Crystal, Symmetry, System, Method, Remark, Result
MgMoN2, P63/mmc, "Si substituting for Mg, 1 in 8", r2SCAN+SOC, -, calculated gap between filled and empty levels 0.000 eV
orthorhombic Ga5InAs4Sb2, No. 25, -, SOGGA11, -, calculated gap between filled and empty levels 0.051 eV
ordered Hf0.6Zr0.4S1.8Te0.2, -, "substitutional Sb on the S site (site 3 of 9) in a sheet, 1 in every 18 substituted", GGA-PBEsol, -, calculated gap between filled and empty levels 0.000 eV
In4P2AsSb, Cm, -, vdW-DF2, "doubtful: the k-points may have missed a band edge, or a crossing of bands", calculated gap between filled and empty levels 0.067 eV
pilsenite (Bi4Te3), R-3m, "Sr substituting for Bi (6-fold site), 1 in 16", HSE, -, calculated gap between filled and empty levels 0.000 eV
triclinic Al2Ga3InAs6, No. 1, "neutral As self-interstitial, calculated in a cell of 24 atoms", HSE, -, calculated gap between filled and empty levels 0.000 eV
rhombohedral Zn3Cd4S5Te2, No. 160, "neutral missing S atom (site 3 of 5), calculated in a cell of 42 atoms", HISS+SOC, -, calculated gap between filled and empty levels 0.174 eV
orthorhombic Si2CN4, No. 41, "substitutional Ru on the Si site, 1 in every 8 substituted", mBJ, -, calculated gap between filled and empty levels 1.455 eV
tetragonal Pb7SeTe6, No. 139, "neutral antisite Pb on the Te sublattice (site 2 of 3), calculated in a cell of 28 atoms", WC, -, calculated gap between filled and empty levels 0.000 eV
rhombohedral ordered Mg0.25Hg0.75Se0.25Te0.75, No. 160, -, rev-vdW-DF2, -, calculated gap between filled and empty levels 0.000 eV
orthorhombic TiCrAgS4, No. 24, "substitutional Sb on the Ti site, 1 in every 4 substituted", HSE, "doubtful: the moment doesn't fit the electron count, so bands are partly filled on this k-mesh", calculated gap between filled and empty levels 0.000 eV; net spin moment of the cell 12 μB; largest spin moment on one atom 3.032 μB
orthorhombic Pt2PdSrO6, No. 65, "substitutional Cu on the Pd site, 1 in every 4 substituted", r²SCAN, -, calculated gap between filled and empty levels 0.193 eV
ilmenite CdSnO3, R-3, "Rh substituting for Cd, 1 in 8", HSE, -, calculated gap between filled and empty levels 0.000 eV
orthorhombic ordered Cd0.5Zn0.5S0.5Se0.5, No. 25, "substitutional B on the Zn site (site 2 of 3), 1 in every 6 substituted", HSE, -, calculated gap between filled and empty levels 0.000 eV
La3InO6, Cmc21, "As substituting for O (site 4 of 4), 1 in 24", r²SCAN, -, calculated gap between filled and empty levels 0.939 eV
Hf2SnSe6, C2/m, "neutral Se vacancy (next to 3 Hf), 27-atom cell", LDA, -, calculated gap between filled and empty levels 0.000 eV
Mo2S3Te, Pmm2, "neutral Mo vacancy (site 4 of 4), 24-atom cell", r2SCAN+rVV10, "doubtful: the moment doesn't fit the electron count, so bands are partly filled on this k-mesh", calculated gap between filled and empty levels 0.000 eV
Pb3SnSe4, I4/mmm, -, SCAN+rVV10, -, calculated gap between filled and empty levels 0.024 eV
trigonal ordered Sn0.75Ge0.25S0.25Se1.75, No. 156, "substitutional Sb on the Se site (site 7 of 7), 1 in every 28 substituted", LDA, -, calculated gap between filled and empty levels 0.000 eV
monoclinic In7As3Sb4, No. 8, "neutral missing In atom (site 6 of 7), calculated in a cell of 42 atoms", HSE, "doubtful: the moment doesn't fit the electron count, so bands are partly filled on this k-mesh", calculated gap between filled and empty levels 0.000 eV; net spin moment of the cell 1.499 μB; largest spin moment on one atom 0.123 μB
Sr2FeTaO6, Fm-3m, "neutral O vacancy, 30-atom cell", HSE, "not the ground state; doubtful: the run may have ended in a false, metastable or unconverged electronic or spin state", calculated gap between filled and empty levels 0.000 eV; largest spin moment on one atom 4.123 μB
rhombohedral InSbSnS, No. 160, -, LDA, -, calculated gap between filled and empty levels 0.000 eV
tetragonal silver indium ditelluride (AgInTe2), No. 115, -, r2SCAN-L, -, calculated gap between filled and empty levels 0.172 eV
trigonal CuSrLiF6, No. 149, "substitutional Cl on the F site, 1 in every 18 substituted", DD-RSH-CAM, -, calculated gap between filled and empty levels 6.170 eV; net spin moment of the cell 6 μB; largest spin moment on one atom 1.620 μB
monoclinic Pd4ZrHf2Si4, No. 12, -, HSE, -, calculated gap between filled and empty levels 0.000 eV
monoclinic ordered Sn0.3125Ge0.25Si0.4375, No. 6, -, HSE, -, calculated gap between filled and empty levels 0.076 eV
Ba2H3I, P-3m1, "neutral F interstitial, 24-atom cell", r2SCAN0, -, calculated gap between filled and empty levels 2.465 eV; net spin moment of the cell 1 μB; largest spin moment on one atom 0.333 μB
monoclinic ordered Cd0.5Hg0.5S0.625Te0.375, No. 6, "substitutional Sb on the Te site (site 1 of 3), 1 in every 6 substituted", HSE, -, calculated gap between filled and empty levels 0.000 eV
InGaAl3As5, Cm, "neutral As vacancy (site 4 of 5), 30-atom cell", HSE, -, calculated gap between filled and empty levels 0.000 eV
monoclinic In7P3AsSb3, No. 8, "substitutional Si on the P site (site 2 of 3), 1 in every 9 substituted", vdW-DF2, -, calculated gap between filled and empty levels 0.000 eV
monoclinic ordered In0.5Al0.5As0.5Sb0.5, No. 6, "substitutional Se on the Sb site (next to 1 Al and 3 In), 1 in every 6 substituted", AM05, -, calculated gap between filled and empty levels 0.000 eV
orthorhombic PdRb2F2Cl2, No. 65, "substitutional Se on the Cl site, 1 in every 8 substituted", GGA-PBEsol, -, calculated gap between filled and empty levels 0.219 eV